Calculated properties

Calculations on Ti4Zn2ON (space group C2/m) (2 + 2 superlattice) with r²SCAN yield a N–neighbour distance averaged over the 6 closest atoms of 2.072 Å and an O–neighbour distance averaged over the 6 closest atoms of 2.115 Å.